EAM (force field) run on CuMo8 [I4/mmm], +1.5% [110] uniaxial strain finished: V/N = 15.5 Å^3/atom